First-principles data

1. Cd2Hg3SeTe4 (space group Imm2), (100) surface, 9.1 Å film: PBE+D3(BJ) CBM depth below vacuum 4.16 eV
2. monoclinic zinc sulfide ZnS (space group Cm), neutral Va<sub>S</sub> (site 5 of 5), in the sulfur-rich limit, using a cell of 30 atoms: GGA-PBE defect formation energy 3.80 eV
3. tetragonal Ru-Al compound RuAl<sub>2</sub> (space group I4/mmm), neutral Al<sub>Ru</sub>, 27 atoms per supercell: r²SCAN (remark: doubtful) net spin magnetisation per cell 0.257 Bohr magnetons, largest single-site spin moment (m<sub>max</sub>) 0.052 Bohr magnetons
4. rhombohedral HfSiC<sub>2</sub> (space group R3m), neutral C<sub>i</sub>, (0001) biaxial strain ε = +2.25% (indexed on the ordered crystal's axes), 28 atoms per cell, elemental reference states: DFT-LDA (remark: doubtful: it includes the strain energy of another functional's geometry) defect formation energy 1.53 eV